{"compound": "intermetallic NbPd₂", "space_group": "Immm, No. 71", "method": "r2SCAN meta-GGA", "Nb 4d electron count per atom (filled states)": 4.1, "occupied Nb 4d band center relative to the Fermi level [eV]": -2.51, "Pd 4d electron count per atom (filled states)": 9.2, "occupied Pd 4d band center relative to the Fermi level [eV]": -3.44}
{"compound": "intermetallic Co₂Pt", "space_group": "I4₁/amd, No. 141", "method": "r2SCAN meta-GGA", "Co 3d electron count per atom (filled states)": 7.7, "occupied Co 3d band center relative to the Fermi level [eV]": -2.80, "Pt 5d electron count per atom (filled states)": 9.0, "occupied Pt 5d band center relative to the Fermi level [eV]": -3.88}